| compound | space group | functional | remark | mixing enthalpy with respect to I4/mmm Rb₂HfCl₄Br₂ and I4/mmm Cs₂HfCl₄Br₂ [meV per atom] |
|---|---|---|---|---|
| CsRbHfCl4Br2 | I-4m2 | DFT-PBEsol | doubtful: the cell and its end members may not have kept one structure | 1.340 |